DFT results

## an O vacancy near the interface of amorphous HfO2 on amorphous In2O3, 6.5 Å into the amorphous In2O3 from interface 2, at a site bonded to 4 In
TASK results
remark: one site in one model; the glass itself may hold the carrier; not converged with the cell's size; a lower structure may be missing; the same calculation in HSE06 missed its lab check
transition level above valence band of amorphous In2O3 (+2/0): 1.79 eV